Simulation summary

Formula & Space group & Theory & Remark & Result \\
\hline
SrCaSi(001) (Pnma)/As2Te3(100) (C2/m) heterointerface & - & r2SCAN+rVV10 with HSE06 band edges & - & VBM of SrCaSi relative to As2Te3 0.247 eV; CBM of SrCaSi relative to As2Te3 0.423 eV \\
Cu(100) (Fm-3m) on CoAsS(010) (Pca2_1), lattice match 3 & - & r2SCAN+rVV10 & - & shortest film–substrate distance 2.16 angstrom; interface dipole -0.596 eV \\
Fm-3m YSe(100) on P-3m1 CaCd2P2(10-11) & - & r2SCAN+rVV10 & this method failed a lab check: work of separation & work of separation 0.805 J/m^2 \\
Ti6ZnIn & P-6m2 & r2SCAN & - & enthalpy of formation -0.1 eV atom⁻¹ \\
Au(001)–Sc2O3(110) interface & - & r2SCAN+rVV10 with HSE06 band edges & - & Schottky barrier height for electrons 3.09 eV \\
Ge(001) with an Y overlayer & - & r2SCAN with HSE06 band edges & - & Schottky barrier height for electrons 0.199 eV; Schottky barrier height for holes 0.453 eV \\
Bi2In4S9(001) (P2_1/m) on Cu2GeSe3(010) (Cc) & - & r2SCAN+rVV10 & - & work of separation 0.757 J/m^2; shortest film–substrate distance 2.26 angstrom; interface dipole -0.426 eV \\
Pt(100) (Fm-3m) on SrO(100) (Fm-3m) & - & r2SCAN+rVV10 & this method failed a lab check: work of separation & work of separation 1.29 J/m^2 \\
2D heterostructure SnS2/Bi2Te3 & - & HSE06 with r2SCAN's spin-orbit shift & - & theoretical energy gap of SnS2 2.46 eV \\
Cr3Si(100) (Pm-3n) on Ca2ZnN2(001) (I4/mmm) & - & r2SCAN+rVV10 & - & shortest film–substrate distance 1.77 angstrom; interface dipole 2.45 eV \\
Fm-3m Pd(111) on Pmmn Cu3Al(001) & - & r2SCAN+rVV10 & - & work of separation 3.91 J/m^2; shortest film–substrate distance 2.30 angstrom; ΔΦ (Pd relative to Cu3Al) 0.811 eV \\
AlP(001) with a TiGe2 overlayer & - & r2SCAN with HSE06 band edges & this method failed a lab check: a barrier's change between two contacts on one III–V crystal; this method failed a lab check: a barrier's change between two nitrides or other such compounds on Si or Ge & Schottky barrier height for electrons 0.441 eV; Schottky barrier height for holes 1.82 eV \\